r²SCAN+U+rVV10 predicts that CuMnCl₃ (space group R3̄) has an incompressibility of 31 GPa.
DFT (r2SCAN) gives Sc3Mg2Pd3 (space group P4mm) an incompressibility of 83 GPa.
DFT (r2SCAN) gives Ra₃ZnO₄ (space group R3̄c) an incompressibility of 70 GPa.
DFT (r2SCAN) gives Sr2Ga2TaSbO10 (space group P2/c) an incompressibility of 117 GPa.
r²SCAN+rVV10 gives RuGa₂ (space group Fddd) an incompressibility of 186 GPa.
r²SCAN+rVV10 predicts that La₂GeTe₄ (space group C2/m) has an incompressibility of 36 GPa.
DFT (r2SCAN) predicts that Zr₂MoPd (space group Fm3̄m) has an incompressibility of 159 GPa.
r²SCAN+rVV10 gives Cd3(PO4)2 (space group P21/c) an incompressibility of 87 GPa.
DFT (r2SCAN) gives CaAu6Si2 (space group P4/mmm) an incompressibility of 118 GPa.
DFT (r2SCAN) predicts that Sr₂IrGa (space group R3m) has an incompressibility of 29 GPa.
DFT (r2SCAN) gives MnVS3 (space group R-3) an incompressibility of 93 GPa.
DFT (r2SCAN) gives Hf2ZnC (space group Cmcm) an incompressibility of 146 GPa.